Calculated properties

With r2SCAN + T-matrix and Boltzmann transport, we obtain for La_C in carbon (No. 227) (neutral, 1 unpaired electron, 1e20 defects/cm³) (remark: this method missed its lab check; leaves out scattering by the defect's spin or reorientation; rough, as its electronic state depends on the k-points; the force constants are rough) a κ_ph at 300 K for a 20 nm phonon-boundary scattering length of 57.3 W/(m K), a κ_ph at 300 K for a 100 nm phonon-boundary scattering length of 140 W/(m K) and a κ_ph at 300 K for a 1000 nm phonon-boundary scattering length of 234 W/(m K). With PBEsol on HSE06 geometries, we obtain for Hf on In's site next to Mg on In's site in bixbyite In2O3 (Ia-3) (charge +1, spin 1/2, on the In site with 6 O at a mean 2.18 Å and the In site with 6 O at a mean 2.19 Å, about C1 symmetry, nucleus: Mg with 6 O at 2.12 to 2.20 Å, part of the defect, 2.18 Å from the atom with the most spin) a C_Q(²⁵Mg) of 5.52 MHz and a net spin within the atom's Voronoi cell of -0.003 electrons. With HSE06-D3(BJ)//r2SCAN+rVV10, we obtain for a neutral S atom on Si's site in Br-covered Si(001)-2×1 (2.36 nm² cell) (remark: r2SCAN+rVV10 missed its lab check) a segregation energy from the ninth to the fourth atomic layer (between the dimer rows), negative if favourable of 0.08 eV, an E_seg(9→4), site below a dimer row, negative = favourable of -0.14 eV and a segregation energy from layer 9 to layer 6, negative if favorable of -0.02 eV. Calculations on the V_N–O_N center in beta-trisilicon tetranitride (No. 176) (on the N site with 3 Si neighbours at a mean 1.73 Å and the N site with 3 Si neighbours at a mean 1.74 Å, net spin 1 μB at charge +1 and 0 μB at charge 0) with HSE06 (remark: one charge is never the lowest (negative U); such energies were too low in their lab check) yield a vertical emission energy for recombination of a conduction band electron with the defect in charge state +1 of 2.96 eV, a vertical absorption energy for exciting an electron from the defect at charge 0 to the conduction band of 5.06 eV, a photon energy of vertical emission on hole capture at charge 0, if radiative of 0.71 eV and a vertical excitation energy from the VBM to the defect level, initial charge state +1 of 2.81 eV. Calculations on the gas-phase reaction LaCp2(SiH3) → LaCp2 + SiH3 with ωB97M-V//PBE0-D3(BJ) (remark: not checked against measurements) yield a ΔG (700 K, 1 bar) of 149 kJ mol⁻¹. With HISS, we obtain for V_Si near the nitrided SiO₂/4H-SiC interface on the polar faces (5.8 Å into the 4H-SiC from interface 1, the Si face, (0001), of 4H-SiC against nitrided SiO2, at a site bonded to 4 C) (remark: one site in one model; the defect moves or rebonds away from this site; includes a wider rearrangement of the stack; the same calculation in HSE06 missed its lab check) a thermodynamic charge-state transition energy (+2/+1) measured from the valence band top of 4H-SiC of 1.52 eV and a thermodynamic charge-state transition energy (+1/0) measured from the valence band top of 4H-SiC of 2.27 eV. Calculations on an N atom (bonded to 2 C and Ta; N-C 1.45 to 1.46 Å, N-Ta 2.05 Å) of intact adsorbed Ta(NMe2)5 on clean NiSi(010) surface (indexed in Pnma with b as the shortest axis) (coverage 0.44 per nm²) with r2SCAN on r2SCAN+rVV10 geometries (remark: the thin slab distorts; the surface is metastable, as it has a lower form; at best metastable, as a reacted form is lower; a charge-transfer final state, so the main line may lie higher) yield a Bader charge of N with the core hole (hole charge included) of -1.18 e and a Bader electron gain ΔN of the adsorbate in response to core ionization (overestimates the transferred charge) of 0.71. Calculations on V_S in cubic zinc monosulfide (net spin 1 μB at charge +1 and 0 μB at charge 0) with HISS (remark: one charge is never the lowest (negative U); such values missed their lab check) yield an E(q = +1, R_eq of q = 0) − E(q = +1, R_eq of q = +1) of 1.45 eV and an E(q = 0, R_eq of q = +1) − E(q = 0, R_eq of q = 0) of 1.29 eV. Calculations on a Pt atom (bonded to 7 C) of intact adsorbed Pt(MeCp)Me3 on clean (0001) surface of cobalt (coverage 1.19 per nm²) with r2SCAN on r2SCAN+rVV10 geometries (remark: at best metastable, as a reacted form is lower) yield a ground-state Bader charge of Pt of 0.48 e. With rev-vdW-DF2//r2SCAN+rVV10, we obtain for the etch step (*Ge)2(*GeH)GeCl + H2O(g) → (*Ge)2GeCl(OH) + *GeH2 (H2O breaking the Ge-Ge dimer bond) on germanium (100) surface in the 2×1 reconstruction with one hydrogen atom at each end of every dimer (1.28 nm² cell) (remark: not checked against measurements) a ΔE_ads prior to reaction (< 0 when bound) of -0.29 eV and a reaction energy from separated reactants to product of 0.00 eV. With ωB97X-D3(BJ), we obtain for the reactant-side complex (gas-phase ligand exchange, MoO₂(C₂H₅)Cl + Zn(C₂H₅)₂ → MoO₂(C₂H₅)₂ + Zn(C₂H₅)Cl) (singlet) a molar entropy at 298 K and 1 bar referenced to the isolated reactants of -186.6 J/(mol K) and a Hirshfeld fragment charge (first reactant) of 0.09 e. With PBEsol ΔSCF on r2SCAN+rVV10 geometries, we obtain for a B atom (in BCl2; bonded to 2 Cl, and to N of the surface) of the adsorbed product of the step N-H* + BCl3 → N-BCl2* + HCl on TiN(111) with a complete NH monolayer at the would-be N positions (coverage 1.08 per nm²) (remark: its lab check passed, but had no case like this; an idealized termination; the product may have lower forms) a B 1s core-level binding energy relative to E_F (calibrated against one experimental peak) of 191.50 eV. With r2SCAN, we obtain for Os_Al in wurtzite aluminium nitride (net spin 2 μB at charge +3 and 1 μB at charge +2) (remark: such energies were too low in their lab check) a vertical emission energy for recombination of a conduction band electron with the defect in charge state +3 of 4.11 eV and a vertical excitation energy from the VBM to the defect level, initial charge state +3 of 0.80 eV. Calculations on silicon(IV) oxide (No. 92) (α-cristobalite structure, in tension along [001], other stresses relaxed) with r2SCAN (remark: past the first instability in r2SCAN) yield a minimum phonon frequency over q-points commensurate with a small supercell at a tensile strain of 10% (excluding acoustic modes at Γ, imaginary given as negative) of -2.04 THz, a minimum phonon frequency over q-points commensurate with a small supercell at a tensile strain of 12.5% (excluding acoustic modes at Γ, imaginary given as negative) of -2.43 THz, a minimum phonon frequency over q-points commensurate with a small supercell at a tensile strain of 15% (excluding acoustic modes at Γ, imaginary given as negative) of -2.61 THz, a minimum phonon frequency over q-points commensurate with a small supercell at a tensile strain of 17.5% (excluding acoustic modes at Γ, imaginary given as negative) of -2.58 THz, a minimum phonon frequency over q-points commensurate with a small supercell at a tensile strain of 30% (excluding acoustic modes at Γ, imaginary given as negative) of -2.98 THz and a minimum phonon frequency over q-points commensurate with a small supercell at a tensile strain of 50% (excluding acoustic modes at Γ, imaginary given as negative) of -4.22 THz. With HSE06 on r2SCAN geometries, we obtain for an O atom (bonded to 4 Zn; 3.22 Å from the defect) at an O vacancy (charge 0; the missing O was bonded to 1 Ga and 3 Zn; nearest metals Zn at 1.5 Å, Zn at 1.6 Å, Zn at 1.6 Å, Ga at 2.6 Å and Zn at 3.2 Å) in amorphous Ga-Zn oxide (Ga:Zn = 1:5) (remark: such values missed their lab check; a learned potential made the glass) a ¹⁷O quadrupole coupling C_Q (eQV_zz/h) of -2.10 MHz. Calculations on Re on Cd's site in wurtzite CdS (P63mc) with r2SCAN+rVV10 with HSE06 band edges yield a 0–0 transition energy for electron capture starting from charge state +2 of 1.25 eV, a Franck–Condon shift for electron capture at charge +2 of 0.24 eV, a mean phonon energy of the q → q − 1 electron-capture transition with q = +2 of 28 meV, a lower limit of the Huang-Rhys parameter for electron capture at q = +2 of 8.6, a classical nonradiative multiphonon (NMP) barrier for electron capture in charge state +2 of 1.06 eV and a photoluminescence linewidth at 300 K for recombination of a conduction-band electron with the defect in charge state +2 of 0.27 eV. With LAK on r2SCAN geometries, we obtain for Pmc2₁ MgZnO₂ with an Nb-for-Mg substitution level of 3.12% (6.6×10²⁰ cm⁻³) (ordered alloy, periodic array of neutral dopants, at the undoped r2SCAN lattice, no spin-orbit coupling) (remark: the same calculation in HSE06 missed its lab check) a theoretical Δ(E_C − E_V) on doping for the host-like band edges of -0.016 eV. With DD-PBE0 on HSE06 geometries, we obtain for Se_O in sapphire (aluminum(III) oxide) (charge +1, spin 1/2, about C2 symmetry, nucleus: Al with 5 O at 1.76 to 2.12 Å and 1 Se at 2.33 Å, 2.33 Å from the atom with the most spin, mean of 2 alike) (remark: this charge is never the stable one; the isotropic part lacks core polarization) a ²⁷Al Fermi contact coupling A_iso of 9.36 MHz and a ²⁷Al anisotropic hyperfine constant b (A∥ = a + 2b) of 3.56 MHz. With ωB97M-V/SMD//B3LYP-D4, we obtain for Ge-N scission by HCl at an oxidized Ge nitride surface (aqueous, cluster model GeF₃-NHGe(OH)₃) (3 further explicit waters, etchant at 1 mol/L, its parts already together, associative path) (remark: this method missed its lab check) a relative electronic energy of intermediate 3 (adduct, separated reactants as zero) of -149.0 kJ mol⁻¹, an electronic energy change from the separated reactants to the fourth transition state (transfer of hydrogen) of -130.4 kJ mol⁻¹, a ΔE_el for separated reactants → Int4 (adduct) of -132.8 kJ mol⁻¹ and a ΔE_el(separated reactants → product complex) of -133.1 kJ mol⁻¹. With CCSD(T)//ωB97X-D3(BJ), we obtain for the gas-phase ion-pair formation e⁻ + SiF3(OSiMe3) → SiF2(OSiMe3)⁺ (rearranged) + F⁻ + e⁻ (remark: not checked against measurements) a 0 K thermochemical threshold energy of 9.74 eV. Calculations on the bcc-Mo Σ11[1-10](113) STGB with Mn impurities (substituting for Mo, 3.04 solute atoms per nm²) with r2SCAN yield a closest Mn-Mo approach of 2.39 Å, a q_Bader(Mn solute) of -0.16 e and a normal expansion relative to the clean grain boundary of -0.14 Å. With PBEsol on HSE06 geometries, we obtain for the Mn_Ga–Ca_Ga center in wurtzite gallium mononitride (No. 186) (charge 0, spin 3/2, about Cs symmetry, nucleus: Mn with 4 N at 1.77 to 1.93 Å, part of the defect and with the most spin) (remark: not checked against measurements) an e²Qq/h (⁵⁵Mn) of 65.4 MHz. Calculations on the gas-phase protolysis SiCl3NH2 + NH3 → SiCl2(NH2)2 + HCl with ωB97M-V//ωB97X-D3(BJ) yield an enthalpy of reaction at 298 K of 13.7 kJ mol⁻¹, a free enthalpy of reaction Δ_rG at 100 °C and 1 bar of 17.5 kJ mol⁻¹, a free enthalpy of reaction Δ_rG at 200 °C and 1 bar of 18.1 kJ mol⁻¹, a free enthalpy of reaction Δ_rG at 300 °C and 1 bar of 18.5 kJ mol⁻¹ and a free enthalpy of reaction Δ_rG at 400 °C and 1 bar of 18.7 kJ mol⁻¹. Calculations on a surface Hf atom (bonded to 4 F and 4 O; 2.2 Å below the adsorbate-free surface's top heavy atom) beside intact adsorbed dicobalt hexacarbonyl tert-butylacetylene on fluorinated monoclinic HfO2(-111), with 18.3 F per nm² (coverage 0.76 per nm²) with r2SCAN on r2SCAN+rVV10 geometries (remark: the surface is metastable, as it has a lower form; a bond of the surface opens) yield a ground-state Bader charge of Hf of 2.73 e.